HSEsol+SOC gives the (001) surface of Al8Ir2W (Immm) (thickness t = 11.0 Å) a work function of 4.91 eV.
r2SCAN predicts that the (111) surface of Fr2TaCl6 (Fm-3m) (18.0 Å film) has a work function of 3.12 eV.
r2SCAN predicts that the (101) surface of Co5BSi2 (I4/mcm) (3.8 Å film) has a work function of 4.63 eV.
r2SCAN gives a slab model of the (11-20) surface of AlCoCu2 (roughly 8 Å in thickness, outermost Al sites occupied by In) (remark: doubtful) a work function of 4.40 eV.
r²SCAN+D3(BJ) predicts that the (100) surface of AuCaSr2 (Pnma) (thickness t = 11.9 Å) has a work function of 2.63 eV.
PBEsol predicts that the (110) surface of Pt5Rh (P4/mmm) (thickness t = 7.8 Å) has a work function of 5.67 eV.
PBEsol gives a neutral Ta vacancy (site 1 of 3) in a sheet of Ta3WSe8 (36-atom cell) a work function of 5.28 eV.
BEEF-vdW gives a (100) film of Sr4Sb2N (about 10 Å thick (on the ordered crystal's own axes)) a work function of 3.76 eV.
HSEsol gives the (010) surface of MnFeS3 (P21/m) (6.5 Å film) (remark: doubtful: this k-mesh is coarse for a metal) a work function of 5.69 eV.
r2SCAN gives the (11-20) surface of C3TaVW (P3m1) (thickness t = 6.1 Å) a work function of 4.36 eV.
r2SCAN gives the (010) surface of Au3LaSr (Cmcm) (thickness t = 14.3 Å) (remark: doubtful) a work function of 2.63 eV.
PBEsol gives a slab model of the (101) surface of CaCu4Zn4 (~11 Å thick, indexed on the ordered crystal's axes, outermost Cu replaced by Au) a work function of 4.35 eV.
PBEsol gives the (001) surface of DyIn2Ni (Cmcm) (thickness t = 3.7 Å) a work function of 3.96 eV.
r2SCAN predicts that the (110) surface of Al4IrNiRu4 (P4mm) (thickness t = 6.2 Å) has a work function of 4.92 eV.
LDA predicts that the (001) surface of Mg2Y (I4_1/amd) (thickness t = 13.8 Å) has a work function of 3.24 eV.
r2SCAN gives the (110) surface of AuCuHfIn (F-43m) (thickness t = 6.9 Å) a work function of 4.56 eV.
HSEsol predicts that the (10-11) surface of Mo6Ni7 (R-3m) (thickness t = 8.0 Å) has a work function of 4.50 eV.
r2SCAN gives the (110) surface of AsCZr3 (Cmcm) (thickness t = 6.6 Å) a work function of 3.27 eV.
HSE06 predicts that the (100) surface of MgLaIrGe2 (I-4m2) (8.3 Å film) has a work function of 3.32 eV.
HSE06 gives the (001) surface of Ta5W6Mo (Immm) (6.8 Å film) a work function of 4.91 eV.
r²SCAN+rVV10 gives an As dopant on a S site (As_{S}) in a sheet of MnS2 (site fraction 1/24) (remark: doubtful) a work function of 5.96 eV.
r2SCAN predicts that the (100) surface of Ir4Ru5 (I4/mmm) (thickness t = 12.1 Å) has a work function of 4.46 eV.
r2SCAN predicts that the (001) surface of Ni4AgS8 (F-43m) (14.4 Å film) has a work function of 5.70 eV.
PBEsol gives the (110) surface of In2MgRh3 (P4/mmm) (thickness t = 6.7 Å) a work function of 4.57 eV.